Simulation summary

| Crystal | Case | Theory | Remark | Result |
|---|---|---|---|---|
| amorphous InGaZnO4 with a low mass density of 4.75 g cm⁻³ | O atom (neighbours Ga at 1.85 Å (which has 4 O), Ga at 1.86 Å (4 O), Ga at 1.97 Å (4 O)), defect-free, melt-quenched sample 8, broadened by 1 eV, energy scale aligned to the experimental peak of ZnO | r2SCAN with a full core hole | not checked against measurements; a learned potential made the glass | O K-edge XAS peak cross-section (1st of 2 peaks) 1.46 Mb; O K-edge absorption cross section at the 2nd of 2 peaks 0.79 Mb |
| amorphous In-Ga-Zn-O (In:Ga:Zn = 1:4:1) | O atom (neighbours Ga at 1.86 Å (which has 4 O), Ga at 1.96 Å (3 O), In at 2.14 Å (6 O); 2.28 Å from the defect) at an O vacancy (charge 0; the missing O was bonded to 3 Ga; nearest metals Ga at 1.2 Å, Ga at 1.7 Å, Ga at 3.0 Å, Zn at 3.1 Å and Ga at 3.5 Å), convolved with a 1 eV broadening function, energies calibrated on the observed peak of ZnO | r2SCAN with a full core hole | not checked against measurements; a learned potential made the glass | O K-edge XAS peak cross-section (1st of 3 peaks) 1.36 Mb; O K-edge absorption cross section at the 2nd of 3 peaks 0.75 Mb; O K-edge absorption cross section at the 3rd of 3 peaks 0.46 Mb |
| a-In-Zn-O (cation ratio In:Zn = 2:1) | O atom (neighbours Zn at 1.92 Å (which has 4 O), In at 2.05 Å (5 O), In at 2.12 Å (5 O); 2.5 Å from the defect) at an O vacancy (charge +2; the missing O was bonded to 3 In and 1 Zn; nearest metals In at 2.3 Å, In at 2.5 Å, In at 2.6 Å, In at 2.8 Å and Zn at 2.9 Å), convolved with a 1 eV broadening function, energies calibrated on the observed peak of ZnO | r2SCAN with half a core hole | not checked against measurements; a learned potential made the glass; includes a lasting rearrangement of the glass | O K-edge XAS peak cross-section (1st of 5 peaks) 0.83 Mb; O K-edge absorption cross section at the 2nd of 5 peaks 0.88 Mb; O K-edge absorption cross section at the 3rd of 5 peaks 0.81 Mb; O K-edge XAS intensity at the top of peak 4 of 5 (as a cross section) 0.66 Mb; O K-edge XAS intensity at the top of peak 5 of 5 (as a cross section) 0.48 Mb |
| amorphous In-Zn oxide (In:Zn = 1:5) | O atom (of a hydroxyl; neighbours Zn at 1.99 Å (which has 4 O), Zn at 2.04 Å (4 O), Zn at 2.10 Å (5 O); H at 0.966 Å; 0.97 Å from the defect) at interstitial H (charge +1; as a hydroxyl; nearest metals Zn at 2.3 Å, Zn at 2.4 Å, Zn at 2.4 Å, Zn at 2.5 Å and Zn at 2.9 Å), 1 eV broadening, energy scale calibrated to ZnO's measured peak | LAK with a full core hole on r2SCAN geometries | not checked against measurements; a learned potential made the glass; includes a lasting rearrangement of the glass | O K-edge XAS peak cross-section (1st of 5 peaks) 1.07 Mb; O K-edge absorption cross section at the 2nd of 5 peaks 0.89 Mb; O K-edge absorption cross section at the 3rd of 5 peaks 0.87 Mb; O K-edge XAS intensity at the top of peak 4 of 5 (as a cross section) 0.60 Mb; O K-edge XAS intensity at the top of peak 5 of 5 (as a cross section) 0.43 Mb |
| amorphous In-Ga-Zn-O (In:Ga:Zn = 10:1:1) | O atom (neighbours Ga at 1.83 Å (which has 4 O), In at 2.10 Å (5 O), In at 2.19 Å (6 O)), defect-free, melt-quenched sample 7, broadened by 1 eV, energy scale aligned to the experimental peak of ZnO | r2SCAN with a full core hole | not checked against measurements; a learned potential made the glass | O K-edge XAS peak cross-section (1st of 2 peaks) 1.18 Mb; O K-edge absorption cross section at the 2nd of 2 peaks 0.81 Mb |
| amorphous Ga2O3 | O atom (neighbours Ga at 1.81 Å (which has 4 O), Ga at 1.84 Å (4 O), Ga at 2.03 Å (5 O)), defect-free, quenched sample 7, 1 eV broadening, energy scale calibrated to ZnO's measured peak | r2SCAN with a full core hole | not checked against measurements; a learned potential made the glass | O K-edge XAS peak cross-section (1st of 3 peaks) 1.01 Mb; O K-edge absorption cross section at the 2nd of 3 peaks 0.79 Mb; O K-edge absorption cross section at the 3rd of 3 peaks 0.70 Mb |
| amorphous In-Ga-Zn oxide (In:Ga:Zn = 3:2:1) | O atom (neighbours Ga at 2.00 Å (which has 6 O), Zn at 2.02 Å (4 O), In at 2.19 Å (5 O), In at 2.35 Å (5 O)), defect-free, quenched sample 2, 1 eV broadening, energy scale calibrated to ZnO's measured peak | r2SCAN with a full core hole | not checked against measurements; a learned potential made the glass | O K-edge XAS peak cross-section (1st of 3 peaks) 0.59 Mb; O K-edge absorption cross section at the 2nd of 3 peaks 0.79 Mb; O K-edge absorption cross section at the 3rd of 3 peaks 1.00 Mb |
| amorphous In-Ga-Zn-O (In:Ga:Zn = 1:1:2) | O atom (neighbours Ga at 1.83 Å (which has 4 O), Zn at 1.98 Å (4 O), In at 2.11 Å (5 O)), defect-free, melt-quenched sample 8, broadened by 1 eV, energy scale aligned to the experimental peak of ZnO | r2SCAN with half a core hole | not checked against measurements; a learned potential made the glass | O K-edge XAS peak cross-section (1st of 2 peaks) 0.66 Mb; O K-edge absorption cross section at the 2nd of 2 peaks 0.99 Mb |
| amorphous In-Ga-Zn oxide (In:Ga:Zn = 1:3:2) | O atom (neighbours Ga at 1.85 Å (which has 4 O), Zn at 1.99 Å (4 O), In at 2.10 Å (5 O); 2.66 Å from the defect) at an O vacancy (charge 0; the missing O was bonded to 1 In, 1 Ga and 2 Zn; nearest metals Ga at 1.5 Å, Zn at 1.5 Å, Zn at 2.3 Å, In at 2.7 Å and Ga at 3.4 Å), 1 eV broadening, energy scale calibrated to ZnO's measured peak | LAK with a full core hole on r2SCAN geometries | not checked against measurements; a learned potential made the glass | O K-edge XAS peak cross-section (1st of 3 peaks) 1.10 Mb; O K-edge absorption cross section at the 2nd of 3 peaks 0.81 Mb; O K-edge absorption cross section at the 3rd of 3 peaks 0.75 Mb |
| a-In-Ga-O (cation ratio In:Ga = 1:5) | O atom (of a hydroxyl; neighbours Ga at 1.86 Å (which has 5 O), In at 2.26 Å (6 O); H at 0.982 Å; 0.98 Å from the defect) at interstitial H (charge +1; as a hydroxyl; nearest metals Ga at 2.3 Å, Ga at 2.5 Å, Ga at 2.7 Å, In at 2.9 Å and In at 3.1 Å), convolved with a 1 eV broadening function, energies calibrated on the observed peak of ZnO | r2SCAN with a full core hole | not checked against measurements; a learned potential made the glass | O K-edge XAS peak cross-section (1st of 2 peaks) 1.06 Mb; O K-edge absorption cross section at the 2nd of 2 peaks 1.07 Mb |
| amorphous In-Ga-Zn-O (In:Ga:Zn = 2:1:3) | O atom (neighbours Zn at 1.90 Å (which has 2 O), Zn at 1.96 Å (4 O), Zn at 2.03 Å (5 O), Zn at 2.08 Å (4 O); 2.83 Å from the defect) at an O vacancy (charge 0; the missing O was bonded to 1 In and 2 Zn; nearest metals Zn at 1.2 Å, In at 1.8 Å, Zn at 2.5 Å, Zn at 3.3 Å and Zn at 3.3 Å), convolved with a 1 eV broadening function, energies calibrated on the observed peak of ZnO | LAK with a full core hole on r2SCAN geometries | not checked against measurements; a learned potential made the glass | O K-edge XAS peak cross-section (1st of 2 peaks) 1.02 Mb; O K-edge absorption cross section at the 2nd of 2 peaks 1.09 Mb |
| a-In-Zn-O (cation ratio In:Zn = 1:2) | O atom (neighbours Zn at 2.02 Å (which has 4 O), In at 2.14 Å (6 O), In at 2.18 Å (6 O)), defect-free, melt-quenched sample 5, broadened by 1 eV, energy scale aligned to the experimental peak of ZnO | LAK with a full core hole on r2SCAN geometries | not checked against measurements; a learned potential made the glass | O K-edge XAS peak cross-section (1st of 4 peaks) 0.97 Mb; O K-edge absorption cross section at the 2nd of 4 peaks 0.57 Mb; O K-edge absorption cross section at the 3rd of 4 peaks 0.55 Mb; O K-edge XAS intensity at the top of peak 4 of 4 (as a cross section) 0.40 Mb |
| a-Ga-Zn-O (cation ratio Ga:Zn = 1:1) | O atom (neighbours Ga at 1.78 Å (which has 4 O), Ga at 1.78 Å (4 O)), defect-free, melt-quenched sample 1, broadened by 1 eV, energy scale aligned to the experimental peak of ZnO | r2SCAN with a full core hole | not checked against measurements; a learned potential made the glass | O K-edge XANES peak cross-section (only peak) 1.02 Mb |
| a-In-Ga-O (cation ratio In:Ga = 3:1) | O atom (neighbours Ga at 1.86 Å (which has 4 O), In at 2.07 Å (6 O), In at 2.09 Å (6 O); 2.92 Å from the defect) at an O vacancy (charge +2; the missing O was bonded to 4 In; nearest metals In at 2.5 Å, In at 2.6 Å, In at 2.7 Å, In at 2.8 Å and Ga at 2.9 Å), convolved with a 1 eV broadening function, energies calibrated on the observed peak of ZnO | r2SCAN with a full core hole | not checked against measurements; a learned potential made the glass | O K-edge XAS peak cross-section (1st of 2 peaks) 0.97 Mb; O K-edge absorption cross section at the 2nd of 2 peaks 0.75 Mb |
| amorphous In-Ga-Zn-O (In:Ga:Zn = 1:2:1) | O atom (neighbours Ga at 1.83 Å (which has 4 O), Ga at 1.87 Å (4 O), Zn at 1.93 Å (4 O)), defect-free, melt-quenched sample 7, broadened by 1 eV, energy scale aligned to the experimental peak of ZnO | r2SCAN with half a core hole | not checked against measurements; a learned potential made the glass | O K-edge XAS peak cross-section (1st of 2 peaks) 1.35 Mb; O K-edge absorption cross section at the 2nd of 2 peaks 0.46 Mb |
| a-Ga-Zn-O (cation ratio Ga:Zn = 1:5) | O atom (of a hydroxyl; neighbours Zn at 2.06 Å (which has 4 O), Zn at 2.14 Å (5 O), Ga at 2.15 Å (5 O); H at 0.970 Å; 0.97 Å from the defect) at interstitial H (charge +1; as a hydroxyl; nearest metals Zn at 2.5 Å, Zn at 2.5 Å, Ga at 2.7 Å, Zn at 2.9 Å and Zn at 3.3 Å), convolved with a 1 eV broadening function, energies calibrated on the observed peak of ZnO | r2SCAN with half a core hole | not checked against measurements; a learned potential made the glass | O K-edge XAS peak cross-section (1st of 2 peaks) 1.24 Mb; O K-edge absorption cross section at the 2nd of 2 peaks 1.00 Mb |